formula, symmetry, system, method, remark, substitution energy [eV]
skutterudite rhodium triphosphide, -, "Fe_Rh defect, 1 in 8", r2SCAN, -, 1.2
hafnium cobalt germanide Hf4Co7Ge6, Im-3m, "vanadium incorporated on the cobalt sublattice (6-fold site), 1 in 14", LDA, doubtful: it includes the strain energy of another functional's geometry, 0.5
Sc4NS, C2/m, "B_N defect, 1 in 6", PET-OMat-S (machine-learned potential), -, 3.0
Ag6InSb, P4/mmm, "Au substituting for Ag (next to 8 Ag, 2 In and 2 Sb), 1 in 24", HSE06, -, -0.1
Zn7Se5Te2, R3m, "P_Se defect (site 2 of 5), 1 in 15", LDA, doubtful: it includes the strain energy of another functional's geometry, 1.5
Ca4OCl6, P6_3mc, "N_O defect, 1 in 4", SevenNet-0 (machine-learned potential), -, 5.4
Ba-Ag-Ga compound Ba3Ag8Ga3, P-1, "Ca_Ba defect (17-fold site), 1 in 6", HSE06, -, -0.2
barium hafnium telluride Ba2HfTe4, P2_1/m, "vanadium incorporated on the hafnium sublattice, 1 in 4", HSE06, doubtful: it includes the strain energy of another functional's geometry, 1.4